{"compound": "Nb-doped MgZnO2 (Pmc2₁), 12.5% Nb_Zn, 2.6×10²¹ cm⁻³", "system": "ordered alloy, charge-neutral dopants repeated periodically, cell at the pristine-host r2SCAN lattice, dopant site symmetry m (Cs), spin-orbit omitted", "method": "HSE06 on r²SCAN geometries", "remark": "not checked against measurements", "computed undoped host band gap [eV]": 3.845}
{"compound": "GaAs (space group F-43m) doped with Sc to 1.4×10²¹ cm⁻³ (6.25% substitution of Ga)", "system": "neutral dopants arranged periodically, fixed undoped r2SCAN cell, without spin-orbit interaction", "method": "TASK on r²SCAN geometries", "remark": "not checked against measurements", "computed undoped host band gap [eV]": 1.537, "energy separation of filled and empty bands in the doped crystal at the calculated k-points [eV]": 1.835}
{"compound": "F-doped cubic SrTiO3 (Pm-3m) with 1.23% of the O sites substituted (6.2×10²⁰ cm⁻³)", "system": "neutral dopants arranged periodically, fixed undoped r2SCAN cell, without spin-orbit interaction", "method": "TASK on r²SCAN geometries", "remark": "not checked against measurements", "computed undoped host band gap [eV]": 2.708}
{"compound": "BAs (space group F-43m) doped with O to 2.3×10²¹ cm⁻³ (6.25% substitution of As)", "system": "periodic impurities in the neutral charge state, lattice vectors from r2SCAN before doping, defect point group C2v, SOC off", "method": "HSE06 on r²SCAN geometries", "remark": "not checked against measurements", "computed undoped host band gap [eV]": 1.825, "energy separation of filled and empty bands in the doped crystal at the calculated k-points [eV]": 0.442}
{"compound": "Hf_Sn-doped Zn2SnO4 (P4122) at 25% site fraction, 3.1×10²¹ Hf/cm³", "system": "neutral dopants arranged periodically, fixed undoped r2SCAN cell, without spin-orbit interaction", "method": "LAK on r²SCAN geometries", "remark": "not checked against measurements", "computed undoped host band gap [eV]": 2.266, "energy separation of filled and empty bands in the doped crystal at the calculated k-points [eV]": 2.541}
{"compound": "2H-WSe2 (P63/mmc) with F on 6.25% of the Se sites (2.0×10²¹ cm⁻³)", "system": "bulk layered crystal, periodic array of neutral dopants, at the undoped r2SCAN+rVV10 lattice, site symmetry m, no spin-orbit coupling", "method": "HSE06 on r²SCAN+rVV10 geometries", "remark": "not checked against measurements", "computed undoped host band gap [eV]": 1.496}
{"compound": "BAs (space group F-43m) doped with Mg to 1.1×10²¹ cm⁻³ (3.12% substitution of B)", "system": "neutral dopants arranged periodically, fixed undoped r2SCAN cell, without spin-orbit interaction", "method": "TASK on r²SCAN geometries", "remark": "not checked against measurements", "computed undoped host band gap [eV]": 1.574}
{"compound": "F-43m InAs host with aluminum incorporated at 3.12% of the indium lattice positions (5.6×10²⁰ cm⁻³)", "system": "regular array of uncharged dopant atoms, r2SCAN+rVV10-optimized cell of the undoped host, spin-orbit effects omitted", "method": "DFT-r2SCAN", "remark": "not checked against measurements", "computed undoped host band gap [eV]": 0.128, "energy separation of filled and empty bands in the doped crystal at the calculated k-points [eV]": 0.159}